CsDyS2 (cesium dysprosium sulfide) (P6_3/mmc)
functional: r2SCAN+rVV10
root-mean-square displacement of Cs along one axis at 0 K: 0.044 Å
root-mean-square displacement of Dy along one axis at 0 K: 0.034 Å
root-mean-square displacement of S along one axis at 0 K: 0.052 Å

LiNbO3-type ZnGeO3 (R3c)
functional: DFT (r2SCAN)
√⟨u_c²⟩ of Zn at 298 K: 0.089 Å
Zn RMS displacement ⊥ c at 298 K: 0.065 Å
√⟨u_c²⟩ of Ge at 298 K: 0.055 Å
Ge RMS displacement ⊥ c at 298 K: 0.052 Å
√⟨u_c²⟩ of O at 298 K: 0.073 Å
O RMS displacement ⊥ c at 298 K: 0.065 Å